{"formula": "cubic BN", "case": "Ar interstitial", "xc": "HSE06", "distance from the Ar atom to its nearest neighbour, N (charge +2) [Å]": 1.68, "distance from the Ar atom to its nearest neighbour, B (charge +1) [Å]": 1.58, "distance from the Ar atom to its nearest neighbour, B (charge 0) [Å]": 1.49, "distance from the Ar atom to its nearest neighbour, B (charge -2) [Å]": 1.58}